Computed values

- Cr-doped Σ11 (113)[11̄0] symmetric tilt grain boundary in fcc Rh, substituting on the most compressed Rh site, one solute atom per 0.84 nm²: r2SCAN (remark: this method missed its lab check) E_seg relative to a substitutional site in bulk Rh (negative if bound) 0.00 eV